{"compound": "Co(HO2)(H2O)5⁺ (aq)", "system": "octahedral, quartet, ligand bound by 1 O, protonated at O; ligand, in any protonation state: peroxide", "method": "ωB97M-V/SMD//B3LYP-D4 with no outer waters", "HOMO energy [eV]": -9.130, "LUMO energy (may be a diffuse state) [eV]": 0.480, "continuum solvation energy [kJ/mol]": -349.9, "dipole moment (about the center of mass) [D]": 8.76}
{"compound": "the gas-phase dissociation ZrEtCl → ZrEt + Cl", "method": "ωB97M-V//ωB97X-D3(BJ)", "remark": "not checked against measurements; a ground state's spin is unsure", "bond dissociation energy at 0 K [eV]": 5.27}